Computed values

crystal & system & theory & remark & energy of substitution [eV] \\
\hline
BC8 C & Ga$_{C}$, on 1 of 32 sublattice sites & vdW-DF-C09 & doubtful: it includes the strain energy of another functional's geometry & 6.3 \\